{"formula": "C-doped Ru(0001)/bcc Ta(110) coincidence interface", "case": "most stable site, 1 solute atom per 0.76 nm² of interface area, commensurate at 6:5 surface cells, rotation 19.5°, ε(Ta) = 0.2% and -1.8%", "xc": "r2SCAN", "remark": "an idealized interface, with no sites tried inside the Ta", "shortest C–Ta interatomic distance involving the solute [angstrom]": 2.03, "shortest C–Ru interatomic distance involving the solute [angstrom]": 2.46, "Bader charge of the C solute [e]": -1.81, "Voronoi cell volume of the C solute [Å^3]": 10.4}